First-principles data

Q: What does r2SCAN give for ZrTiGaC in Pm, monoclinic (superlattice period 2 + 2)?
A: The volume is 15 Å³ per atom.

Task: estimate the PET-OMat-S (machine-learned potential) result for HfZrN2O in I4mm.
Answer: volume 18 Å³ per atom

Q: What does PBEsol give for Ca2Ni3CuGe2 in P3m1, trigonal?
A: The volume is 17 Å³ per atom.

Q: What does PET-OMat-S (machine-learned potential) give for MnRu2Sb in P4/mmm?
A: The volume is 15 Å³ per atom.

Task: estimate the MACE-MPA-0 (machine-learned potential) result for TiCo2Rh in P4/mmm, tetragonal.
Answer: volume 13 Å³ per atom

Q: What does PBEsol give for ordered Cu5Al0.5In0.5 in P-62m, hexagonal (superlattice period 1 + 1)?
A: The volume is 12 Å³ per atom.

Task: estimate the SevenNet-0 (machine-learned potential) result for SnPbTe2 in P4/mmm, tetragonal (superlattice period 1 + 1).
Answer: volume 34 Å³ per atom

Task: estimate the HSE06 result for MgSiAsP in P-4, tetragonal (superlattice period 2 + 2).
Answer: volume 22 Å³ per atom

Q: What does PBEsol give for BaNiRuGe2 in I-4m2, tetragonal?
A: The volume is 20 Å³ per atom.

Task: estimate the PBEsol result for Ba2MgCu3Sb2P2 in Pmm2 (1 + 1 superlattice).
Answer: volume 21 Å³ per atom

Q: What does PBEsol give for K4Sn4As2SbP in Cm?
A: The volume is 31 Å³ per atom.

Task: estimate the Stillinger-Weber (force field) result for ordered Zn0.5Cd0.5S0.25Se0.25Te0.5 in C2, monoclinic (superlattice period 1 + 1).
Answer: volume 27 Å³ per atom

Q: What does PET-MAD-S 1.6 (machine-learned potential) give for LaPdAlGa in C2/m, monoclinic (superlattice period 2 + 2)?
A: The volume is 22 Å³ per atom.

Task: estimate the PBEsol result for PrFeGe2 in Cmcm, orthorhombic.
Answer: volume 18 Å³ per atom

Q: What does PET-MAD-S 1.6 (machine-learned potential) give for Cr3Si-type Mo3Sn?
A: The volume is 17 Å³ per atom.

Q: What does PET-OMat-S (machine-learned potential) give for Sc4SbAsS2 in R-3m (1 + 1 superlattice)?
A: The volume is 20 Å³ per atom.

Task: estimate the HSE06 result for Er2BiSe in R-3m, rhombohedral.
Answer: volume 27 Å³ per atom

Task: estimate the r2SCAN result for CaIrPtGe2 in P4/nmm, tetragonal.
Answer: volume 18 Å³ per atom

Task: estimate the PET-OMat-S (machine-learned potential) result for FeCoPt2 in Pmm2, orthorhombic.
Answer: volume 13 Å³ per atom

Task: estimate the r2SCAN result for LaCuAuGa2 in I-4m2, tetragonal.
Answer: volume 20 Å³ per atom

Q: What does PET-OMat-S (machine-learned potential) give for ordered Fe2CoSi0.5Ge0.5 in P-4m2, tetragonal (superlattice period 1 + 1)?
A: The volume is 11 Å³ per atom.

Task: estimate the r2SCAN result for WV2Re2Al in Pm, monoclinic (superlattice period 2 + 2).
Answer: volume 15 Å³ per atom

Task: estimate the PET-OMAD-S (machine-learned potential) result for Zr6CdIn in Pm-3, cubic (superlattice period 1 + 1).
Answer: volume 21 Å³ per atom

Task: estimate the PBEsol result for SrPtSi2Ge in I4mm, tetragonal.
Answer: volume 19 Å³ per atom